DFT results

Formula; Symmetry; Method; Result
BBe2F2LiO3; Ccc2; r²SCAN+rVV10; "lowest optical vibration at Γ 62 cm⁻¹; highest vibration at Γ, with the longitudinal shift 1426 cm⁻¹"
Na3O4P; Pmn21; r²SCAN+rVV10; "lowest optical vibration at Γ 77 cm⁻¹; highest vibration at Γ, with the longitudinal shift 1098 cm⁻¹"
ClIPb; C2/m; r²SCAN+rVV10; "lowest optical vibration at Γ 28 cm⁻¹; highest vibration at Γ, with the longitudinal shift 214 cm⁻¹; least principal static permittivity 18.66"
FNTh; R-3m; r²SCAN+D4; "lowest optical vibration at Γ 100 cm⁻¹; highest vibration at Γ, with the longitudinal shift 631 cm⁻¹; least principal static permittivity 15.65"
IN3Rb2; P4/mbm; r²SCAN+rVV10; "lowest optical vibration at Γ 53 cm⁻¹; highest vibration at Γ, with the longitudinal shift 2129 cm⁻¹"
AsSr2Te4Tl; Cm; r²SCAN+rVV10; "lowest optical vibration at Γ 34 cm⁻¹; highest vibration at Γ, with the longitudinal shift 187 cm⁻¹"
Li2Si6O13; Cc; r²SCAN+rVV10; "lowest optical vibration at Γ 49 cm⁻¹; highest vibration at Γ, with the longitudinal shift 1270 cm⁻¹"
LaScS3; Pnma; r²SCAN+rVV10; "lowest optical vibration at Γ 58 cm⁻¹; highest vibration at Γ, with the longitudinal shift 397 cm⁻¹; lowest polar vibration 84 cm⁻¹; static birefringence 0.19"
In7LuP8S32; I-4; r²SCAN+rVV10; "lowest optical vibration at Γ -29 cm⁻¹; highest vibration at Γ, with the longitudinal shift 586 cm⁻¹"
CsF2IO2; Cmcm; r²SCAN+rVV10; "lowest optical vibration at Γ -32 cm⁻¹; highest vibration at Γ, with the longitudinal shift 862 cm⁻¹"
RbTe4; P21/c; r²SCAN+rVV10; "lowest optical vibration at Γ 23 cm⁻¹; highest vibration at Γ, with the longitudinal shift 166 cm⁻¹"
Al2S4Te; C2/m; r²SCAN+rVV10; "lowest optical vibration at Γ 33 cm⁻¹; highest vibration at Γ, with the longitudinal shift 542 cm⁻¹"
Au2NaP; I41/amd; r²SCAN+rVV10; "lowest optical vibration at Γ 12 cm⁻¹; highest vibration at Γ, with the longitudinal shift 384 cm⁻¹"
Br2Cl2Pb; C2/m; r²SCAN+rVV10; "lowest optical vibration at Γ 23 cm⁻¹; highest vibration at Γ, with the longitudinal shift 269 cm⁻¹"
CdGaSSb; R3m; r²SCAN+rVV10; "lowest optical vibration at Γ 44 cm⁻¹; highest vibration at Γ, with the longitudinal shift 344 cm⁻¹"
F5K2Lu; Cmcm; r²SCAN+rVV10; "lowest optical vibration at Γ 57 cm⁻¹; highest vibration at Γ, with the longitudinal shift 477 cm⁻¹"